When the (100) surface of BaPt2GeBi (P21/m) (4.8 Å film) is calculated with HISS, the calculated band gap is 0.00 eV.
When the (110) surface of Mg3RhCu2 (P4/mmm) (6.6 Å film) is calculated with HSE06, the calculated band gap is 0.00 eV.
As measured, Pd5Te (phase not stated) has a band gap of 0 eV (a metal, no gap). We ran TM on Pd5Te (#65) and found that its calculated band gap is 0.00 eV.
We ran r²SCAN on the (10-10) surface of Pd2NiAu (#166) (6.4 Å thick) and found that its calculated band gap is 0.00 eV.
We ran rMS-RPBEl on the (11-20) surface of NaCrSe2 (#160) (7.4 Å thick) and found that its calculated band gap is 0.43 eV.
When a (010) film of CdNiF4 (about 10 Å thick ({110} on the underlying tetragonal axes), with Br for the outermost F) is calculated with HSE06 (remark: doubtful), the calculated band gap is 1.56 eV.
We ran HSE06 on the (100) surface of NiIn2 (#70) (7.9 Å thick) and found that its calculated band gap is 0.00 eV.
We ran HSE06 on Y4RuNi3 (#123) and found that its calculated band gap is 0.00 eV.
We ran r2SCAN+D3(BJ)+SOC on Hf4CN3 (#123) and found that its calculated band gap is 0.00 eV.
When the (100) surface of IrPtNi2Al4 (#107) (8.1 Å thick) is calculated with HSE06, the calculated band gap is 0.00 eV.
We ran HSE06 on Al5GaP5As (P1) and found that its calculated band gap is 2.16 eV.
We ran r2SCAN+SOC on the (001) surface of BaIr4Si4 (#87) (4.1 Å thick) and found that its calculated band gap is 0.00 eV.
As measured, bulk Al2Se3 (wurtzite, P63mc) has a band gap of 3.1 eV (298 K). We ran HSE06 on the (110) surface of Al2Se3 (#44) (7.3 Å thick) and found that its calculated band gap is 3.42 eV.
We ran HSE06 on NbTa4Mo4 (#44) and found that its calculated band gap is 0.00 eV.
When the (100) surface of Zr2ZnAl (#139) (4.3 Å thick) is calculated with HISS, the calculated band gap is 0.00 eV.
When a freestanding sheet of HfSTe (#156) (1-layer-thick film) is calculated with r2SCAN+D3(BJ), the calculated band gap is 0.22 eV.
We ran PBEsol on the (001) surface of InSeO3F (#2) (13.1 Å thick) and found that its calculated band gap is 3.07 eV.
When the (10-10) surface of La3CoGa3Sn2 (#189) (6.4 Å thick) is calculated with PBEsol, the calculated band gap is 0.00 eV.
When the (110) surface of pyrite PdN2 (Pa-3) (5.1 Å film) is calculated with HSE06, the calculated band gap is 0.00 eV.
We ran BEEF-vdW on the (100) surface of HfPtPd2 (#139) (7.9 Å thick) and found that its calculated band gap is 0.00 eV.
When a (110) thin film of CaNbRh2 (approximately 9 Å thick, indexed in the ordered unit cell, with Li on the outermost Ca sites) is calculated with HSE06, the calculated band gap is 0.00 eV.
We ran HSE06 on SrPdP (#198) and found that its calculated band gap is 0.00 eV.
We ran SCAN+rVV10 on Cr3MoFe2 (#38) (remark: doubtful) and found that its calculated band gap is 0.00 eV.
We ran vdW-DF2 on the (010) surface of BaAuSbTe3 (#11) (6.7 Å thick) and found that its calculated band gap is 0.64 eV.
When RuPtNiAl3 (#99) is calculated with HSE06, the calculated band gap is 0.00 eV.
We ran PBEsol on the (001) surface of La5Ga2 (C2/c) (4.3 Å film) and found that its calculated band gap is 0.00 eV.
When V2Se3 (C2/m) is calculated with PBEsol+DMFT, the calculated band gap is 0.00 eV.
We ran PBEsol on LaTi2O6 (#121) and found that its calculated band gap is 0.00 eV.
We ran HISS on Ta2Ni3Rh (#38) and found that its calculated band gap is 0.00 eV.
We ran HSE06 on the (11-20) surface of ordered Sc0.5Al0.5N (#156) (5.0 Å thick) and found that its calculated band gap is 2.80 eV.
In the lab, bulk Y2C (R-3m) shows a band gap of 0 eV (metallic, no gap). We ran HSE06 on the (11-20) surface of anti-CdCl2-type Y2C (8.9 Å thick) and found that its calculated band gap is 0.00 eV.
When the (110) surface of Al2SiTe (I-42d) (14.7 Å film) is calculated with HSE06, the calculated band gap is 1.04 eV.